| Crystal | Symmetry | Case | Theory | Remark | Result |
|---|---|---|---|---|---|
| SiC | P6$_{3}$mc, No. 186 | B4 structure, fully relaxed (pure) shear in the (0001)[2-1-10] system | PBEsol | the same calculation in r2SCAN missed its lab check | ideal shear strength (first maximum of the true stress) 30.6 GPa |
| ZrAl3 | I4/mmm | D023 structure, in shear on (001) along [010], other stresses relaxed | RPBE | the same calculation in r2SCAN missed its lab check | ideal shear strength (first maximum of the true stress) 12.4 GPa |
| InSb (indium antimonide) | F-43m, No. 216 | fully relaxed (111)[1-10] shear deformation | HSE06 on r2SCAN geometries | the same calculation in r2SCAN missed its lab check | estimated ideal shear strength (ISS) at the peak strain from r2SCAN 3.66 GPa |
| BaTiO$_{3}$ (barium titanium oxide) | P4mm, No. 99 | tetragonal perovskite, (011)[100] shear, other stresses relaxed | r²SCAN | this method missed its lab check; in r2SCAN the structure is unstable, or nearly so, even before it's strained; earlier instabilities weren't tested | ideal shear strength (first maximum of the true stress) 12.8 GPa |